Computed values

Crystal	Case	Method	Remark	Computed mean energy of the minority-spin Ga p level in the gap (above the valence band edge) [eV]	Computed bottom of the minority-spin Ga p level in the gap (above the valence band edge) [eV]	Computed top of the minority-spin Ga p level in the gap (above the valence band edge) [eV]	Filling of the minority-spin Ga p level in the gap [%]	Share on Ga of the minority-spin Ga p level in the gap [%]
4H-SiC:Ga (P63mc, 1.56% of C sites, [Ga] = 7.6×10²⁰ cm⁻³)	neutral impurity under periodic boundary conditions, hexagonal-layer site surrounded by 4 Si, site-symmetry group 3m, cell held at the undoped r2SCAN lattice, without spin-orbit coupling	LAK on r2SCAN geometries	not checked against measurements; another form is close in energy, and other methods may prefer it	1.20	0.87	1.55	67	30